Computed values

Formula	Symmetry	Case	Method	Remark	E_f [eV]
Mo2Cr3Fe	R-3m	neutral interstitial C, 24-atom cell, from the pure elements	SevenNet-0 (machine-learned potential)	doubtful	0.4
SrGe2As2	-	neutral Sr-site vacancy in a sheet, 35-atom cell, from the pure elements	DFT (LDA)	doubtful: it includes the strain energy of another functional's geometry	3.1
La2Ag4ZnGa3	P-4m2	neutral Zn-on-Ag antisite (site 2 of 3), 30-atom cell, from the pure elements	DFT (r2SCAN)	-	-0.3
Cd3Hg4ZnTe8	Pm	neutral Cd vacancy (site 2 of 3), 32-atom cell, from the pure elements	PET-OMAD-S (machine-learned potential)	-	2.0
PtCu3Zn4	Pmma	neutral Zn vacancy (site 1 of 2), 32-atom cell, from the pure elements	DFT (r2SCAN)	-	1.3
Mg14CrGa	P-6m2	neutral interstitial H, 32-atom cell, from the pure elements	DFT (r2SCAN)	doubtful: it includes the strain energy of another functional's geometry	0.1
TiRh2Pd	P4/mmm	neutral Ti-site vacancy, 32-atom cell, from the pure elements	r2SCAN+SOC	-	4.4
AgVF6	C2/m	neutral interstitial H, 32-atom cell, from the pure elements	DFT (r2SCAN)	doubtful: it includes the strain energy of another functional's geometry	-0.4
MgY2ScC	P4/mmm	neutral Mg-on-Sc antisite, 40-atom cell, from the pure elements	r2SCAN+SOC	doubtful: it includes the strain energy of another functional's geometry	0.9
TiMoPd6	Pmm2	neutral Mo-on-Ti antisite, 32-atom cell, from the pure elements	PET-OMAD-S (machine-learned potential)	-	2.3
URuSn	P31m	neutral Sn-site vacancy, 27-atom cell, from the pure elements	DFT (r2SCAN)	doubtful: it includes the strain energy of another functional's geometry	2.0
YNi11Si	C2/m	neutral Y-on-Ni antisite (next to 12 Ni, 1 Si and 1 Y), 26-atom cell, from the pure elements	DFT (r2SCAN)	-	-0.4
V12Ga3Sn	Pmmm	neutral Ga vacancy (site 1 of 2), 32-atom cell, from the pure elements	r2SCAN+SOC	-	3.9
PtNi5Al6	P4/mmm	neutral Al-site vacancy (site 2 of 3), 48-atom cell, from the pure elements	PET-OMat-S (machine-learned potential)	-	1.8
Ag4GeSb3Te8	R-3m	neutral Ag-site vacancy (site 2 of 2), 32-atom cell, from the pure elements	r2SCAN-L	doubtful: it includes the strain energy of another functional's geometry	-0.1
Hf6ZrC3N4	C2/m	neutral C-site vacancy (site 2 of 2), 42-atom cell, from the pure elements	vdW-DF2	doubtful: it includes the strain energy of another functional's geometry	1.8
Fe4Pt5Ni4	P-1	neutral Fe-on-Pt antisite (next to 4 Fe and 8 Pt), 26-atom cell, from the pure elements	DFT (PBEsol)	-	0.1
IrCo2Al4	R-3m	neutral Co-on-Ir antisite, 28-atom cell, from the pure elements	DFT (PBEsol)	-	0.7
BaAl2Se2Te2	Cccm	neutral Al vacancy, 28-atom cell, from the pure elements	DFT (LDA)	doubtful: it includes the strain energy of another functional's geometry	3.7
ZrTi2Sn2S10	P3m1	neutral S-site vacancy (site 7 of 10), 45-atom cell, from the pure elements	r2SCAN+D3(BJ)	-	2.0
Ga2SSe2	Cm	neutral S vacancy, 30-atom cell, from the pure elements	DFT (r2SCAN)	-	3.2
ordered HgS0.75Se0.25	P3m1	neutral native Hg interstitial, 48-atom cell, from the pure elements	DFT (LDA)	doubtful: it includes the strain energy of another functional's geometry	1.2
InAu2Sb	Pm	neutral In-on-Au antisite (next to 2 Au, 2 In and 4 Sb), 32-atom cell, from the pure elements	PET-MAD-S 1.6 (machine-learned potential)	doubtful: it relaxed to a cell whose proportions differ from the given one's by over 8%	0.2
La2CuZn4Al3	P-4m2	neutral Zn-site vacancy (site 2 of 3), 30-atom cell, from the pure elements	MACE-MPA-0 (machine-learned potential)	-	1.0
Y2PtSi	Amm2	neutral Si-site vacancy, 24-atom cell, from the pure elements	r2SCAN+SOC	-	1.9
Ga3Al3P4As2	P-4m2	neutral Cu interstitial, 24-atom cell, from the pure elements	DFT (LDA)	doubtful: it includes the strain energy of another functional's geometry	1.7
Ir3Ni	P-6m2	neutral Ir-site vacancy (next to 12 Ir), 36-atom cell, Ir-rich	SevenNet-0 (machine-learned potential)	-	1.5
Hf6C3N2O	P-1	neutral C-site vacancy (site 2 of 2), 36-atom cell, from the pure elements	SOGGA	doubtful: it includes the strain energy of another functional's geometry	2.5
Y2Pd4Ga3Ge	P-4m2	neutral Y-on-Pd antisite (site 1 of 3), 30-atom cell, from the pure elements	hybrid DFT (HSE06)	doubtful: it includes the strain energy of another functional's geometry	1.7
CsKAgSb	P21/m	neutral Sb vacancy, 32-atom cell, from the pure elements	DFT (r2SCAN)	doubtful	3.2
Ir3Ge	I4/mcm	neutral Ir-site vacancy (13-fold site), 32-atom cell, Ir-rich	rMS-RPBEl	doubtful: it includes the strain energy of another functional's geometry	1.6
CsKZnSn	Ama2	neutral Sn-site vacancy, 32-atom cell, from the pure elements	SevenNet-l3i5 (machine-learned potential)	-	1.1